First-principles data

With DFT (r2SCAN), we obtain for ScPt2Si2 in I4/mmm (remark: without LO-TO splitting) a highest Γ-point phonon frequency of 519 cm⁻¹.
With hybrid DFT (HSE06), we obtain for WRu2Ni in P4/mmm (uniaxial strain ∥ [001]: +1%) a lowest Γ-point phonon frequency excluding acoustic modes (imaginary reported as negative) of 100.3 cm⁻¹.